{"compound": "Pt1 Ta1", "space_group": "P4/nmm, No. 129", "method": "HSE", "remark": "doubtful: it includes the strain energy of another functional's geometry", "ΔH_f [eV per atom]": -0.78}
{"compound": "Ir1 Mg1 Pt1 Ti1", "space_group": "I-4m2, No. 119", "system": "(1 0 0) surface plane, 4.1 Å film", "method": "rMS-RPBEl", "remark": "doubtful: it includes the strain energy of another functional's geometry", "E_surf [J/m²]": 1.79}
{"compound": "HfPd3Ga2", "space_group": "P-3m1", "system": "Cu substituting for Pd (next to 7 Ga, 1 Hf and 6 Pd), 1 in 18", "method": "HSE", "substitutional energy [eV]": 1.39}
{"compound": "ordered InAs0.5Sb0.5", "space_group": "P4/nmm, No. 129", "system": "N dopant on an As site (NAs), 1 in 8", "method": "HSE", "density of states within about 0.4 eV of the Fermi energy [states/eV per atom]": 0.287}
{"compound": "In1 Mg1 Rh2", "space_group": "Fm-3m, No. 225", "method": "vdW-DF3-opt1", "density of states within about 0.2 eV of the Fermi energy [states/eV per atom]": 0.342, "mean Fermi velocity ⟨v_F⟩ [10⁵ m/s]": 6.798}
{"compound": "Li3 Mg1 O1", "space_group": "R-3m, No. 166", "method": "PBEsol+SOC", "density of states within about 0.4 eV of the Fermi energy [states/eV per atom]": 0.408}
{"compound": "Ti2MoCu", "space_group": "P4/mmm", "system": "(110) surface, 8.9 Å film", "method": "DFT-LDA", "density of states within about 0.2 eV of the Fermi energy [states/eV per atom]": 1.062}
{"compound": "C2 Nb4 Sn1 Zn1", "space_group": "P-6m2, No. 187", "system": "(11-20) surface plane, 7.9 Å film", "method": "N12", "WF [eV]": 3.41}